Calculated properties

LDA run on polar orthorhombic Hf0.5Zr0.5O2 (space group 29) with a cation-site Ge fraction of 6.25%, biaxially strained (+2%) (111) film, one Hf15Zr15Ge2O64 special quasi-random supercell, monodomain state, direction 1 the long axis and direction 3 the polar axis, with P measured from fluorite (remark: not checked against measurements; functionals disagree widely) finished: effective piezoelectric coefficient d33,f of a clamped film along the film normal = 0.35 pm/V
PBEsol run on Pca2₁ Hf0.5Zr0.5O2, biaxially strained (-2%) (111) film, one Hf16Zr16O64 special quasi-random supercell, monodomain state, direction 1 the long axis and direction 3 the polar axis, with P measured from fluorite (remark: not checked against measurements) finished: effective piezoelectric coefficient d33,f of a clamped film along the film normal = -3.06 pm/V